According to DFT (r2SCAN), tetragonal Ag4CaLi2 (No. 139) has a magnetization M of 0.00 Bohr magnetons per atom.
At the r²SCAN+rVV10 level, tetragonal CdSb2(321) surface (No. 98) (remark: may be polar) shows a surface formation energy of 0.56 J/m^2.
According to DFT (r2SCAN), Mg2CoH6 (P63mc) has an optical transmission window width above the lowest-energy plasmon of 0.00 eV, a width of the photon-energy interval showing hyperbolic behaviour of 0.15 eV, a CIE 1976 a,b chroma of 30, a lightness in CIE L*a*b* colour space of 57, an a* of 16 and a colour coordinate b* of 25.
At the DFT (r2SCAN) level, GaO (Pnnm) (temperature: 300) shows a phonon thermal conductivity κph in the direction where it is highest, from the Boltzmann equation with r2SCAN at 300 K of 29.48 W/(m K), a lattice contribution to the thermal conductivity at 300 K (directional average, single isotope per element, r2SCAN + BTE) of 21.87 W/(m K), a four-phonon (4ph) share of scattering among the phonons responsible for heat transport at 300 K from the Peierls–Boltzmann equation in r2SCAN of 11.4 %, a mean free path above which phonons carry half of the heat at 300 K (Boltzmann transport, r²SCAN) of 42.3 nm, a lattice thermal conductivity along the a axis at 300 K from the Boltzmann transport equation with r2SCAN of 22.26 W/(m K) and a κph(300 K) parallel to b from the Peierls–Boltzmann equation at the r²SCAN level of 12.84 W/(m K).
According to r²SCAN, for the best-conducting or the mean polarisation, TaSe3 (P21/m) (wavelength: 633, thickness: 10) (remark: above a zero of ε1 at 0.38 eV that is too damped to count) has an energy of the lowest-lying plasmon mode for the most conducting or the mean polarization of 20.97 eV.
At the r²SCAN+U level, β-lithium metatitanate (No. 15) shows a bulk modulus K of 118 GPa.
At the Boltzmann equation in the hybrid HSE06 level, scheelite-type praseodymium vanadate shows a fractional contribution of the wave-like channel to κph at T = 300 K (BTE, HSE06 force constants) of 5.65 %, a highest-to-lowest directional ratio of lattice thermal conductivity κl at 300 K obtained by solving the BTE with HSE06 of 1.35, a lattice thermal conductivity along the least conductive direction at 300 K (BTE, HSE06) of 4.62 W/(m K), a mean phonon Γ/ω (HSE06, 300 K) of 1.8 % and an average lattice thermal conductivity at 300 K (HSE06) of 5.7 W/(m K).
At the DFT (r2SCAN) level, tetragonal NbSc2N3 (No. 139) shows a shear modulus μ of 179 GPa and an E-modulus of 434 GPa.
At the Boltzmann equation in PET-MAD, on a structure that the potential relaxed and DFT didn't level, Zn3As2 (I41/acd) (temperature: 300) shows a mean frequency-normalised phonon linewidth at 300 K from MLIP-based Boltzmann transport of 19.08 %.
At the PBEsol, with HSE06's band energies level, trigonal AgTmTe2 (No. 164) shows a μ(m*_DOS/m0)^(3/2) for holes of 73 cm²/Vs and a hole mobility perpendicular to the c axis in a tetragonal, trigonal or hexagonal crystal of 180 cm²/Vs.
According to rev-vdW-DF2, trigonal AlS2 (No. 164) has an E_form of -0.73 eV atom⁻¹.
At the DFT (r2SCAN) level, Rh3Zn2Al (P4/mmm) (spin-orbit: if heavy) shows a phonon-limited resistivity at 300 K along the most conductive direction (r2SCAN, with any spin-orbit correction) of 3.83 μΩ·cm, a maximum-to-minimum directional resistivity ratio from r2SCAN with any spin-orbit coupling correction of 1.31, a Ziman resistivity ρe-ph at T = 77 K of 0.64 μΩ·cm, a d ln ρe-ph/dT at T = 300 K (r2SCAN, SOC-corrected where applicable) of 0.365 % per K, a τ_Drude (300 K, r2SCAN, SOC-corrected where applicable) of 31.0 fs and a plasma frequency (r2SCAN, with any SOC correction) of 6.17 eV.
At the DFT (r2SCAN) level, orthorhombic GaBiO3 (No. 26) shows a theoretical density of 8.44 g/cm3 and a cohesive energy of 4.39 eV atom⁻¹.
At the r²SCAN, quasi-harmonic to first order level, zinc-blende ZnSe (No. 216) shows an αV/3 at 300 K (r2SCAN) of 7.9 ×10⁻⁶ K⁻¹, a mean linear CTE (300–1000 K, r2SCAN) of 8.4 ×10⁻⁶ K⁻¹, a thermodynamic Gruneisen parameter γth at T = 300 K from the r2SCAN meta-GGA of 0.88 and a constant-volume thermal pressure coefficient at 300 K from the r2SCAN functional of 1.52 MPa/K. Measurements on it find a linear thermal expansion coefficient of 7.1 10⁻⁶/K (sphalerite) and a Grüneisen parameter of 0.75 (high-temperature value, thermal expansion).
At the DFT (r2SCAN) level, tetragonal RhYC(001) surface (No. 131) shows a work function Φ of 4.45 eV.
According to r²SCAN+rVV10, Tl2InAlTe4 (P4/nbm) (temperature: 300) has a phonon thermal conductivity κph in the direction where it is highest, from the Boltzmann equation with r2SCAN at 300 K of 0.68 W/(m K), a lattice contribution to the thermal conductivity at 300 K (directional average, single isotope per element, r2SCAN + BTE) of 0.38 W/(m K), a four-phonon (4ph) share of scattering among the phonons responsible for heat transport at 300 K from the Peierls–Boltzmann equation in r2SCAN of 30.5 %, a mean free path above which phonons carry half of the heat at 300 K (Boltzmann transport, r²SCAN) of 3.3 nm, a lattice thermal conductivity along the a axis at 300 K from the Boltzmann transport equation with r2SCAN of 0.23 W/(m K) and a κph(300 K) parallel to b from the Peierls–Boltzmann equation at the r²SCAN level of 0.23 W/(m K).